Computed values

Ta4SrO11 (space group P6322, hexagonal), Fe_Ta (site 2 of 2), 1-in-8 replacement by TASK -> total spin magnetic moment of the cell 3.015 μB, max. atomic spin moment m_s 3.005 μB
CuYO3 (space group Pbcm, orthorhombic), N_O (next to 2 Cu), 1-in-24 replacement by TM -> total spin magnetic moment of the cell 1.003 μB, max. atomic spin moment m_s 0.524 μB